DFT results

Formula & Space group & experimental value & Functional & Result \\
\hline
Ba3Sr3Ga2N6 & P-6 & - & r2SCAN & calculated density 5.03 g/cm³; ΔE vs. competing phases 30 meV per atom; atomization energy per atom 3.99 eV atom⁻¹ \\
BiB₃S₆ & P6₃/m, #176 & - & r2SCAN & calculated density 2.95 g/cm³; ΔE vs. competing phases 16 meV per atom; atomization energy per atom 4.30 eV atom⁻¹ \\
Cu₂HgSnTeSe₃ & Cm, #8 & - & r2SCAN+rVV10 & calculated density 6.58 g/cm³; ΔE vs. competing phases 30 meV per atom; atomization energy per atom 3.16 eV atom⁻¹ \\
FeNiGa & P3̄m1, #164 & - & r2SCAN & calculated density 8.58 g/cm³; ΔE vs. competing phases 68 meV per atom; atomization energy per atom 4.26 eV atom⁻¹; density of states at the Fermi level 0.37 per eV per atom \\
Hg₂Mo₃Br₈ & P1̄, #2 & - & r2SCAN+rVV10 & calculated density 6.01 g/cm³; ΔE vs. competing phases 44 meV per atom; atomization energy per atom 3.06 eV atom⁻¹ \\
Ra₂ZnTeO₆ & Fm3̄m, #225 & - & r2SCAN & calculated density 8.67 g/cm³; ΔE vs. competing phases -6 meV per atom; atomization energy per atom 4.47 eV atom⁻¹ \\
MgBe₃₁C₁₆ & I4̄3m, #217 & - & r2SCAN+rVV10 & calculated density 2.47 g/cm³; ΔE vs. competing phases 46 meV per atom; atomization energy per atom 5.35 eV atom⁻¹ \\
CuGa₂O₄ & P2₁/m, #11 & CuGa2O4 (spinel, Fd-3m): density = 6.17 g/cm³ (X-ray density) & r2SCAN+U+rVV10 & calculated density 6.12 g/cm³; ΔE vs. competing phases 16 meV per atom \\
CaLaCuGaO5 & Cm & - & r2SCAN & calculated density 5.56 g/cm³; ΔE vs. competing phases 42 meV per atom; atomization energy per atom 5.50 eV atom⁻¹ \\
La₄Ga₆BrF & R3m, #160 & - & r2SCAN+rVV10 & calculated density 6.17 g/cm³; ΔE vs. competing phases 48 meV per atom; atomization energy per atom 4.49 eV atom⁻¹; density of states at the Fermi level 0.34 per eV per atom \\
YNi3Zn9 & C2/m & - & r2SCAN & calculated density 7.77 g/cm³; atomization energy per atom 2.70 eV atom⁻¹; density of states at the Fermi level 0.43 per eV per atom \\
Ba₆Hf₃O₁₀(O₂)₂ & C2/m, #12 & - & r2SCAN+rVV10 & calculated density 7.11 g/cm³; atomization energy per atom 6.40 eV atom⁻¹ \\
TlAgCd₂Se₄ & I4̄, #82 & - & r2SCAN & calculated density 6.10 g/cm³; ΔE vs. competing phases 9 meV per atom; atomization energy per atom 2.65 eV atom⁻¹ \\
Cd₂InSbO₆ & R3, #146 & Cd2InSbO6 (rhombohedral Mg3TeO6 type, R-3): density = 7.01 g/cm³ (X-ray density) & r2SCAN & calculated density 7.11 g/cm³; ΔE vs. competing phases -3 meV per atom; atomization energy per atom 3.96 eV atom⁻¹ \\
Ti₄Ge₄Sb₃Te & P4/nmm, #129 & - & r2SCAN+rVV10 & calculated density 7.07 g/cm³; ΔE vs. competing phases -1 meV per atom; atomization energy per atom 4.42 eV atom⁻¹; density of states at the Fermi level 0.35 per eV per atom \\
HoIrSb & P-62m & - & r2SCAN & calculated density 12.73 g/cm³; density of states at the Fermi level 0.511 per eV per atom \\
BaB₂S & P4/mmm, #123 & - & r2SCAN+rVV10 & calculated density 4.25 g/cm³; ΔE vs. competing phases 19 meV per atom; atomization energy per atom 5.72 eV atom⁻¹ \\
CsCuZrS3 & Cmcm & - & r2SCAN & calculated density 4.40 g/cm³; ΔE vs. competing phases -99 meV per atom; atomization energy per atom 4.69 eV atom⁻¹ \\
Li2AlHO2 & P-3m1 & - & r2SCAN & calculated density 2.56 g/cm³; ΔE vs. competing phases 7 meV per atom; atomization energy per atom 4.59 eV atom⁻¹ \\
TaVNiPt₅ & P4/mmm, #123 & - & r2SCAN & calculated density 17.82 g/cm³; ΔE vs. competing phases 88 meV per atom; atomization energy per atom 6.26 eV atom⁻¹; density of states at the Fermi level 0.37 per eV per atom \\
Mo₂Re₂O₁₃ & Cmc2₁, #36 & - & r2SCAN+U+rVV10 & calculated density 5.87 g/cm³; ΔE vs. competing phases 29 meV per atom \\
LaTiSbO₆ & P1̄, #2 & - & r2SCAN & calculated density 5.48 g/cm³; atomization energy per atom 5.97 eV atom⁻¹ \\
NaLiTa4Te3 & Cmcm & - & r2SCAN & calculated density 8.99 g/cm³; ΔE vs. competing phases 57 meV per atom; atomization energy per atom 5.11 eV atom⁻¹; density of states at the Fermi level 0.48 per eV per atom \\
La₂Ag₂Bi₂Ta₃Sb₃O₂₂ & P23, #195 & - & r2SCAN & calculated density 8.13 g/cm³; atomization energy per atom 5.52 eV atom⁻¹ \\
Zn₃BeTe₄ & P6₃mc, #186 & - & r2SCAN+rVV10 & calculated density 5.58 g/cm³; ΔE vs. competing phases 13 meV per atom; atomization energy per atom 2.87 eV atom⁻¹ \\
Na₂ScInS₄ & P2/m, #10 & - & r2SCAN+rVV10 & calculated density 3.41 g/cm³; ΔE vs. competing phases 18 meV per atom; atomization energy per atom 4.24 eV atom⁻¹ \\
Rb₂PuO₄ & I4/mmm, #139 & - & r2SCAN & calculated density 6.13 g/cm³; ΔE vs. competing phases -58 meV per atom; atomization energy per atom 4.76 eV atom⁻¹ \\
TaInAl2 & I4/mmm & - & r2SCAN & calculated density 8.34 g/cm³; ΔE vs. competing phases 167 meV per atom; atomization energy per atom 4.48 eV atom⁻¹; density of states at the Fermi level 0.12 per eV per atom \\
Re₉Al₈Si₁₀ & I4mm, #107 & - & PBEsol & calculated density 10.00 g/cm³; ΔE vs. competing phases 20 meV per atom; density of states at the Fermi level 0.15 per eV per atom \\
Ni2In2Sn & P3m1 & - & r2SCAN & calculated density 8.72 g/cm³; ΔE vs. competing phases 43 meV per atom; atomization energy per atom 3.65 eV atom⁻¹; density of states at the Fermi level 0.25 per eV per atom \\
wurtz-stannite AgCd₂GaS₄ & - & density = 4.726 g/cm³ (orthorhombic, X-ray density) & r2SCAN & calculated density 4.70 g/cm³; ΔE vs. competing phases -1 meV per atom; atomization energy per atom 3.17 eV atom⁻¹ \\
MoRe₂Al₆ & C222, #21 & - & r2SCAN & calculated density 7.97 g/cm³; ΔE vs. competing phases 89 meV per atom; atomization energy per atom 4.98 eV atom⁻¹; density of states at the Fermi level 0.38 per eV per atom \\